crystal; case; method; remark; reaction Gibbs energy ΔrG at 25 °C [kJ/mol]
reaction of CH3C(O)OOH with SiF(OH)2(CH3) in water to give CH3COOH and SiF(OH)2(OCH3); 1 M in pure H2O, no dissociation, no explicit solvent waters; PBE0-D3(BJ)/SMD//B3LYP-D4; checked against only a few measurements; -315.7